First-principles data

According to DFT (PBE), cubic AsTe [Fm-3m] has a formation energy per atom of 0.09 eV per atom.

According to rev-vdW-DF2, trigonal PbVCSn [P3m1] has a formation energy per atom of 0.35 eV per atom.

At the DFT (PBE) level, orthorhombic PbRuSe4 [Cmmm] shows a formation energy per atom of 0.06 eV per atom.

At the PET-OMAD-S (machine-learned potential) level, TiRuCN [R3m] shows a formation energy per atom of -0.53 eV per atom.

According to PET-OMat-S+D3(BJ) (machine-learned potential), monoclinic InAsAlN3 [P2_1] has a formation energy per atom of -0.25 eV per atom.

At the PBE+U level, cubic Ni4TiSiO8 [F-43m] shows a formation energy per atom of -2.16 eV per atom.

According to DFT (PBE), trigonal Sr3ZrSn2O9 [P-3m1] has a formation energy per atom of -2.53 eV per atom.

According to DFT (PBEsol), orthorhombic WNbCN [Pmm2] has a formation energy per atom of -0.71 eV per atom.

According to vdW-DF2, orthorhombic Hf3Zr4N7 [Immm] (remark: doubtful: it includes the strain energy of another functional's geometry) has a formation energy per atom of -1.86 eV per atom.

At the DFT (PBE) level, Cr2MoO9 [P4/mmm] shows a formation energy per atom of -1.49 eV per atom.

At the r2SCAN meta-GGA level, rhombohedral AlVC2 [R3m] (remark: doubtful: it includes the strain energy of another functional's geometry) shows a formation energy per atom of -0.02 eV per atom.

At the DFT (PBE) level, hexagonal YNi4C [P6/mmm] shows a formation energy per atom of -0.27 eV per atom.